Co7Ge2Si16 (space group R-3m) by DFT (r2SCAN) => total magnetic moment per atom 0.00 Bohr magnetons per atom